Calculated properties

PbZnSSe (Amm2, no. 38) was studied in LDA, where its formation energy per atom equals -0.36 eV/atom.
CuPt-ordered Ga₂PAs was studied in PBE+D2 (remark: doubtful: it includes the strain energy of another functional's geometry), where its formation energy per atom equals -0.36 eV/atom.